Within r2SCAN meta-GGA, oxygen on the nitrogen site (O_{N}) (site 3 of 6) in ordered Ga₀.₅Al₀.₅N (P3m1) (on 1 of 24 sublattice sites) is found to have a computed largest Eg near the Fermi energy of 2.864 eV and a computed electronic gap between occupied and empty levels of 0.000 eV.